Computed values

## otherwise clean Si(001)-2×1, reaction F* + H* → HF(g) (recombinative desorption) at neighbouring atoms of two dimers in one row (Si-F and Ge-H), 2.36 nm² cell
transition-state theory on r2SCAN+rVV10 results
remark: this method missed its lab check on barriers; the reference surface relaxed to a lower form
log10 of the first-order rate constant for barrier crossing in 1/s at 400 °C: -5.3
log10 of the first-order rate constant for barrier crossing in 1/s at 600 °C: -1.0
log10 of the first-order rate constant for barrier crossing in 1/s at 800 °C: 1.7
log10 of the first-order rate constant for barrier crossing in 1/s at 1000 °C: 3.5